DFT results

crystal	symmetry	method	result	experiment
InGaAs<sub>2</sub>	Pmc2<sub>1</sub>	HSEsol	computed minimum vertical band gap 0.610 eV	Ga0.5In0.5As (alloy, F-43m): band gap 0.75 eV
Cs2Rb3H5	C2/m	DFT (PBEsol)	volume 28.2 A^3/atom	-